| Formula | Space group | System | Functional | Remark | Energy of formation [eV] |
|---|---|---|---|---|---|
| Ti₄InN₂S | P-6m2 | neutral V_Ti (site 2 of 2), 32-atom supercell, referenced to the pure elements | HSE06 | doubtful: it includes the strain energy of another functional's geometry | 2.83 |
| ZnSnSi₂O₇ | C2/c | neutral Zn_Sn, 44-atom supercell, referenced to the pure elements | HSE06 | doubtful: it includes the strain energy of another functional's geometry | 5.83 |